Simulation summary

Formula	Symmetry	Functional	Theoretical bandgap [eV]
tetragonal RbCuTiN$_{2}$	P$\bar{4}$m2	r2SCAN	1.11